Computed values

Task: estimate the RPBE result for diffusive transport of ruthenium along the Σ3[11̄0](111) symmetric tilt GB in rhodium (fcc) (remark: the same calculation in r2SCAN missed its lab check).
Answer: substitutional ruthenium energy relative to the most stable ruthenium state there 0.00 eV and excess energy of the Ru_Rh–V_Rh defect complex over the most favorable Ru state there 1.49 eV